{"compound": "hydroxylated monoclinic HfO2(-111), with 2.3 terminal OH and 2.3 bridging OH per nm²", "system": "surface O atom (bonded to 3 Hf, and to Ni of the adsorbate; 1.2 Å below the adsorbate-free surface's top heavy atom) beside the adsorbed product of the step Ni(CO)4 → Ni(CO)3* + CO, coverage 0.76 per nm²", "method": "r²SCAN ΔSCF on r²SCAN+rVV10 geometries", "remark": "its lab check passed, but had no case like this; the product may have lower forms", "binding energy E_b of the oxygen 1s level with respect to the vacuum level of the surface without adsorbates (calibrated to one measured line) [eV]": 535.57, "O 1s binding energy shift relative to the substrate peak [eV]": 0.37, "initial-state O 1s chemical shift referenced to the substrate signal [eV]": 0.42, "O 1s final-state shift vs. the substrate line [eV]": -0.05}
{"compound": "(101) surface of α-cristobalite SiO2 with a single-silanol density of 4.9 nm⁻²", "system": "surface O atom (bonded to H and Si, and to Ga of the adsorbate; donating an H bond to O; 0.1 Å below the adsorbate-free surface's top heavy atom) beside the adsorbed product of the step O-GaMe2* + NH3 → O-GaMe(NH2)* + CH4 (earlier: GaMe3 binds at O-H and loses Me as CH4), surface coverage 0.61 nm⁻²", "method": "HSE06 ΔSCF on r²SCAN+rVV10 geometries", "remark": "its lab check passed, but had no case like this; the product may have lower forms", "binding energy E_b of the oxygen 1s level with respect to the vacuum level of the surface without adsorbates (calibrated to one measured line) [eV]": 539.42, "O 1s binding energy shift relative to the substrate peak [eV]": 1.47}
{"compound": "hydroxylated α-Al2O3(0001), with 15.3 bridging OH per nm²", "system": "surface O atom (bonded to 2 Al, and to Si of the adsorbate; 0.1 Å above the adsorbate-free surface's top heavy atom; one of 2 alike) beside the adsorbed product of the step O-H* + O-Si(SiCl3)Cl2* → (O)2Si(SiCl3)Cl* + HCl (earlier: Si2Cl6 binds at O-H and loses Cl as HCl; SiCl3 = trichlorosilyl), coverage 0.73 per nm²", "method": "r²SCAN ΔSCF on r²SCAN+rVV10 geometries", "remark": "its lab check passed, but had no case like this; the product may have lower forms", "binding energy E_b of the oxygen 1s level with respect to the vacuum level of the surface without adsorbates (calibrated to one measured line) [eV]": 535.06, "O 1s binding energy shift relative to the substrate peak [eV]": 0.82, "initial-state O 1s chemical shift referenced to the substrate signal [eV]": 0.65, "O 1s final-state shift vs. the substrate line [eV]": 0.17}
{"compound": "hydroxylated monoclinic ZrO2 (-111) facet with 4.5 μ-OH groups per nm²", "system": "surface O atom (bonded to H and Zr, and to Hf of the adsorbate; 0.9 Å above the adsorbate-free surface's top heavy atom) beside intact adsorbed HfBr4, surface coverage 0.75 nm⁻²", "method": "r²SCAN ΔSCF on r²SCAN+rVV10 geometries", "remark": "its lab check passed, but had no case like this; a bond of the surface opens", "binding energy E_b of the oxygen 1s level with respect to the vacuum level of the surface without adsorbates (calibrated to one measured line) [eV]": 536.51, "O 1s binding energy shift relative to the substrate peak [eV]": 1.85, "initial-state O 1s chemical shift referenced to the substrate signal [eV]": 0.81, "O 1s final-state shift vs. the substrate line [eV]": 1.04}